crystal	space group	functional	surface energy [J/m2]
NbZr$_4$C$_5$ (112) surface	I4/mmm	r²SCAN	1.98
ZnMg$_2$SeS$_2$ (310) surface	Cmc2$_1$	r²SCAN	0.53